Calculations on monoclinic lutetium oxide chloride (LuOCl) (C2/m, monoclinic) with r²SCAN+rVV10 yield a magnetization M of 0.00 μ_B/atom.
With r²SCANh, we obtain for cubic barium lutetium bismuth oxide Ba2LuBiO6 (Fm-3m, cubic) an E_f of -2.67 eV/atom.
Calculations on cubic cobalt nickel silicide Co2NiSi (Fm-3m, cubic) with r2SCAN meta-GGA yield a highest magnetic moment on any atom of 1.39 Bohr magnetons, a magnetisation μ_0M of 0.90 T, a magnitude of the spin polarisation of the Fermi-level density of states of 65 % and an energy of the lowest non-ferromagnetic order relative to the ferromagnetic state of 85 meV per magnetic atom.
Calculations on monoclinic TiCrSiO5 (C2, monoclinic) with a test of r²SCAN+U's magnetic order (no splitting calculated) yield a mean altermagnetic spin-splitting energy calculated with the HSE06 hybrid functional of 0.000 eV.